We ran DFT-HSE06 on interstitial Mo in diamond-cubic Ge [Fd-3m] and found that its Mo–Ge nearest-neighbour bond length for charge +1 is 2.47 Å and its Mo–Ge nearest-neighbour bond length for charge 0 is 2.46 Å.
We ran r²SCAN+rVV10 on Mo on Ge's site in alpha-GeSe [Pnma] (remark: this charge state isn't settled) and found that its Mo–Ge nearest-neighbour bond length for charge -2 is 2.47 Å and its magnitude of the Mo displacement from its lattice site for defect charge -2 is 0.89 Å.